DFT results

According to PBE+D3(BJ), a sheet of monoclinic LiAuI₄ (lithium gold iodide) (P2₁/c, monoclinic) (2-layer) (remark: doubtful) has an average electron effective mass of 1.55 m_e.
According to PBEsol, Rb2Pt3S4 (Fmmm) (remark: doubtful) has an average electron effective mass of 0.86 m_e.
According to PBE+D3, a sheet of orthorhombic Hg₂GeO₄ (Fddd, orthorhombic) (2-layer) has an average electron effective mass of 0.65 m_e.
At the r²SCAN level, cubic Al₄As₃P (P4̄3m, cubic) shows an average electron effective mass of 0.30 m_e.